Ir₂Se₃ in R-3c, no. 167, mobile electrons | r2SCAN + SOC (remark: The undoped crystal's own electrons and holes change the coefficient by 10 μV/K or more up to 10¹⁸ per cm³ at 600 K and up to 10²⁰ at 900 K, and the second set's often at heavier doping and lower temperature too. Those values, of which some even have their sign reversed, hang on the gap, and on giving electrons and holes the same relaxation time. r2SCAN usually makes a gap too narrow. HSE06 gives these bands a gap of 1.07 eV) | S (300 K, doping 1e+18 cm⁻³) -612 μV/K | S (300 K, doping 1e+19 cm⁻³) -415 μV/K | S (300 K, doping 1e+20 cm⁻³) -224 μV/K | S (300 K, doping 1e+21 cm⁻³) -86 μV/K
C₄H₁₄CdCl₄N₂ in P2₁/c, no. 14, holes | HSE06 + SOC | S (300 K, doping 1e+18 cm⁻³) 713 μV/K | S (300 K, doping 1e+19 cm⁻³) 514 μV/K | S (300 K, doping 1e+20 cm⁻³) 318 μV/K | S (300 K, doping 1e+21 cm⁻³) 127 μV/K
ordered Ba₀.₅Sr₀.₅SeO₃ in R-3, no. 148, mobile electrons | HSE06 + SOC | S (300 K, doping 1e+18 cm⁻³) -722 μV/K | S (300 K, doping 1e+19 cm⁻³) -524 μV/K | S (300 K, doping 1e+20 cm⁻³) -326 μV/K | S (300 K, doping 1e+21 cm⁻³) -132 μV/K
CaV₂O₆ in C2/m, no. 12, holes | HSE06 + SOC | S (300 K, doping 1e+18 cm⁻³) 761 μV/K | S (300 K, doping 1e+19 cm⁻³) 562 μV/K | S (300 K, doping 1e+20 cm⁻³) 364 μV/K | S (300 K, doping 1e+21 cm⁻³) 169 μV/K
NaAlSe₂ in I4/mcm, no. 140, holes | HSE06 + SOC | S (300 K, doping 1e+18 cm⁻³) 595 μV/K | S (300 K, doping 1e+19 cm⁻³) 399 μV/K | S (300 K, doping 1e+20 cm⁻³) 218 μV/K | S (300 K, doping 1e+21 cm⁻³) 73 μV/K
ordered BeSnAs₀.₅P₁.₅ in C2, no. 5, holes | HSE06 + SOC | S (300 K, doping 1e+18 cm⁻³) 380 μV/K | S (300 K, doping 1e+19 cm⁻³) 203 μV/K | S (300 K, doping 1e+20 cm⁻³) 97 μV/K | S (300 K, doping 1e+21 cm⁻³) 38 μV/K
Mg6Ge2Si in Immm, electrons | HSE06 + SOC | S (300 K, doping 1e+18 cm⁻³) -418 μV/K | S (300 K, doping 1e+19 cm⁻³) -228 μV/K | S (300 K, doping 1e+20 cm⁻³) -84 μV/K | S (300 K, doping 1e+21 cm⁻³) -31 μV/K
CsNa₂Cl₃·2H₂O in C2/c, no. 15, mobile electrons | HSE06 + SOC | S (300 K, doping 1e+18 cm⁻³) -382 μV/K | S (300 K, doping 1e+19 cm⁻³) -193 μV/K | S (300 K, doping 1e+20 cm⁻³) -59 μV/K
B20 RhGe in P213, electrons | r2SCAN + SOC (remark: The undoped crystal's own electrons and holes change the coefficient by 10 μV/K or more up to 10²¹ per cm³ at 300 K, up to 10²¹ at 600 K and up to 10²¹ at 900 K, and the second set's often at heavier doping and lower temperature too. Those values, of which some even have their sign reversed, hang on the overlap, and on giving electrons and holes the same relaxation time. HSE06 gives these bands no gap) | S (300 K, doping 1e+18 cm⁻³) 19 μV/K | S (300 K, doping 1e+19 cm⁻³) 19 μV/K | S (300 K, doping 1e+20 cm⁻³) 16 μV/K | S (300 K, doping 1e+21 cm⁻³) -13 μV/K
α-Bi₂Ti₄O₁₁, holes | HSE06 + SOC | S (300 K, doping 1e+18 cm⁻³) 644 μV/K | S (300 K, doping 1e+19 cm⁻³) 446 μV/K | S (300 K, doping 1e+20 cm⁻³) 248 μV/K | S (300 K, doping 1e+21 cm⁻³) 71 μV/K
CaBi₂O₆ in P4₂/mnm, no. 136, holes | r2SCAN + SOC (remark: The undoped crystal's own electrons and holes change the coefficient by 10 μV/K or more up to 10¹⁹ per cm³ at 300 K, up to 10²⁰ at 600 K and up to 10²¹ at 900 K, and the second set's often at heavier doping and lower temperature too. Those values, of which some even have their sign reversed, hang on the gap, and on giving electrons and holes the same relaxation time. r2SCAN usually makes a gap too narrow. HSE06 gives these bands a gap of 0.99 eV) | S (300 K, doping 1e+18 cm⁻³) -156 μV/K | S (300 K, doping 1e+19 cm⁻³) 254 μV/K | S (300 K, doping 1e+20 cm⁻³) 212 μV/K | S (300 K, doping 1e+21 cm⁻³) 64 μV/K
Ag₂HfF₆ in P-62m, no. 189, holes | r2SCAN + SOC (remark: The holes are so heavy that they may hop rather than move in bands, which the calculation assumes) | S (300 K, doping 1e+18 cm⁻³) 757 μV/K | S (300 K, doping 1e+19 cm⁻³) 559 μV/K | S (300 K, doping 1e+20 cm⁻³) 362 μV/K | S (300 K, doping 1e+21 cm⁻³) 175 μV/K
monoclinic Cu₂SiS₃ in Cc, no. 9, mobile electrons | r2SCAN + SOC | S (300 K, doping 1e+18 cm⁻³) -352 μV/K | S (300 K, doping 1e+19 cm⁻³) -177 μV/K | S (300 K, doping 1e+20 cm⁻³) -113 μV/K | S (300 K, doping 1e+21 cm⁻³) -73 μV/K
HfP₂O₆F₂ in P-3m1, no. 164, holes | HSE06 + SOC | S (300 K, doping 1e+18 cm⁻³) 648 μV/K | S (300 K, doping 1e+19 cm⁻³) 450 μV/K | S (300 K, doping 1e+20 cm⁻³) 254 μV/K | S (300 K, doping 1e+21 cm⁻³) 75 μV/K
RbCu₃S₂ in C2/m, no. 12, holes | r2SCAN + SOC (remark: The undoped crystal's own electrons and holes change the coefficient by 10 μV/K or more up to 10¹⁹ per cm³ at 900 K, and the second set's often at heavier doping and lower temperature too. Those values hang on the gap, and on giving electrons and holes the same relaxation time. r2SCAN usually makes a gap too narrow. HSE06 gives these bands a gap of 1.54 eV) | S (300 K, doping 1e+18 cm⁻³) 618 μV/K | S (300 K, doping 1e+19 cm⁻³) 420 μV/K | S (300 K, doping 1e+20 cm⁻³) 224 μV/K | S (300 K, doping 1e+21 cm⁻³) 53 μV/K
HgGeTe in P3m1, no. 156, mobile electrons | HSE06 + SOC | S (300 K, doping 1e+18 cm⁻³) -6 μV/K | S (300 K, doping 1e+19 cm⁻³) -6 μV/K | S (300 K, doping 1e+20 cm⁻³) -5 μV/K | S (300 K, doping 1e+21 cm⁻³) -4 μV/K
SrS3 in P-421m, holes | HSE06 + SOC | S (300 K, doping 1e+18 cm⁻³) 707 μV/K | S (300 K, doping 1e+19 cm⁻³) 509 μV/K | S (300 K, doping 1e+20 cm⁻³) 314 μV/K | S (300 K, doping 1e+21 cm⁻³) 145 μV/K
Lu₂MgGe₂ in P4/mbm, no. 127, mobile electrons | HSE06 + SOC | S (300 K, doping 1e+18 cm⁻³) 3 μV/K | S (300 K, doping 1e+19 cm⁻³) 3 μV/K | S (300 K, doping 1e+20 cm⁻³) 4 μV/K | S (300 K, doping 1e+21 cm⁻³) 3 μV/K
chalcopyrite MgGeAs₂, mobile electrons | HSE06 + SOC | S (300 K, doping 1e+18 cm⁻³) -216 μV/K | S (300 K, doping 1e+19 cm⁻³) -78 μV/K | S (300 K, doping 1e+20 cm⁻³) -99 μV/K | S (300 K, doping 1e+21 cm⁻³) -57 μV/K
BaSrMgAsP in Cmc2₁, no. 36, mobile electrons | r2SCAN + SOC | S (300 K, doping 1e+18 cm⁻³) -404 μV/K | S (300 K, doping 1e+19 cm⁻³) -213 μV/K | S (300 K, doping 1e+20 cm⁻³) -70 μV/K | S (300 K, doping 1e+21 cm⁻³) -31 μV/K
Ba₅Sb₃F in I4/mcm, no. 140, mobile electrons | HSE06 + SOC | S (300 K, doping 1e+18 cm⁻³) -411 μV/K | S (300 K, doping 1e+19 cm⁻³) -235 μV/K | S (300 K, doping 1e+20 cm⁻³) -126 μV/K | S (300 K, doping 1e+21 cm⁻³) -37 μV/K
Cu2ZnSiTeSe3 in Cm, electrons | r2SCAN + SOC (remark: The undoped crystal's own electrons and holes change the coefficient by 10 μV/K or more up to 10¹⁸ per cm³ at 900 K, and the second set's often at heavier doping and lower temperature too. Those values hang on the gap, and on giving electrons and holes the same relaxation time. r2SCAN usually makes a gap too narrow. HSE06 gives these bands a gap of 1.27 eV) | S (300 K, doping 1e+18 cm⁻³) -255 μV/K | S (300 K, doping 1e+19 cm⁻³) -126 μV/K | S (300 K, doping 1e+20 cm⁻³) -51 μV/K
BaZn(CO₃)F₂ in P6₃/m, no. 176, holes | HSE06 + SOC (remark: The holes are so heavy that they may hop rather than move in bands, which the calculation assumes) | S (300 K, doping 1e+18 cm⁻³) 842 μV/K | S (300 K, doping 1e+19 cm⁻³) 644 μV/K | S (300 K, doping 1e+20 cm⁻³) 445 μV/K | S (300 K, doping 1e+21 cm⁻³) 246 μV/K
AuSbO₃ in C2/m, no. 12, holes | r2SCAN + SOC (remark: The undoped crystal's own electrons and holes change the coefficient by 10 μV/K or more up to 10²⁰ per cm³ at 300 K, up to 10²⁰ at 600 K and up to 10²¹ at 900 K, and the second set's often at heavier doping and lower temperature too. Those values, of which some even have their sign reversed, hang on the overlap, and on giving electrons and holes the same relaxation time. r2SCAN can close a real gap. HSE06 gives these bands a gap of 0.44 eV) | S (300 K, doping 1e+18 cm⁻³) -11 μV/K | S (300 K, doping 1e+19 cm⁻³) 1 μV/K | S (300 K, doping 1e+20 cm⁻³) 73 μV/K | S (300 K, doping 1e+21 cm⁻³) 38 μV/K
Ba2NdBiO6 in C2/m, electrons | HSE06 | S (300 K, doping 1e+18 cm⁻³) -382 μV/K | S (300 K, doping 1e+19 cm⁻³) -195 μV/K | S (300 K, doping 1e+20 cm⁻³) -83 μV/K | S (300 K, doping 1e+21 cm⁻³) -34 μV/K
AgMg2GaSe4 in I-42m, electrons | HSE06 + SOC | S (300 K, doping 1e+18 cm⁻³) -274 μV/K | S (300 K, doping 1e+19 cm⁻³) -107 μV/K | S (300 K, doping 1e+20 cm⁻³) -28 μV/K
chalcopyrite MgSnP₂, mobile electrons | HSE06 + SOC | S (300 K, doping 1e+18 cm⁻³) -265 μV/K | S (300 K, doping 1e+19 cm⁻³) -104 μV/K | S (300 K, doping 1e+20 cm⁻³) -91 μV/K | S (300 K, doping 1e+21 cm⁻³) -62 μV/K
CsHgBr3 in P3121, electrons | r2SCAN + SOC | S (300 K, doping 1e+18 cm⁻³) -408 μV/K | S (300 K, doping 1e+19 cm⁻³) -216 μV/K | S (300 K, doping 1e+20 cm⁻³) -69 μV/K
α-HgI₂ in P4₂/nmc, no. 137, holes | HSE06 + SOC | S (300 K, doping 1e+18 cm⁻³) 410 μV/K | S (300 K, doping 1e+19 cm⁻³) 224 μV/K | S (300 K, doping 1e+20 cm⁻³) 100 μV/K | S (300 K, doping 1e+21 cm⁻³) 52 μV/K
CuAlBr₄ in P-42c, no. 112, mobile electrons | HSE06 + SOC | S (300 K, doping 1e+18 cm⁻³) -350 μV/K | S (300 K, doping 1e+19 cm⁻³) -165 μV/K | S (300 K, doping 1e+20 cm⁻³) -46 μV/K
SrAl₂S₄ in Fddd, no. 70, mobile electrons | r2SCAN + SOC | S (300 K, doping 1e+18 cm⁻³) -480 μV/K | S (300 K, doping 1e+19 cm⁻³) -286 μV/K | S (300 K, doping 1e+20 cm⁻³) -129 μV/K | S (300 K, doping 1e+21 cm⁻³) -35 μV/K
TlTmS₂ in R-3m, no. 166, mobile electrons | r2SCAN + SOC | S (300 K, doping 1e+18 cm⁻³) -592 μV/K | S (300 K, doping 1e+19 cm⁻³) -394 μV/K | S (300 K, doping 1e+20 cm⁻³) -203 μV/K | S (300 K, doping 1e+21 cm⁻³) -59 μV/K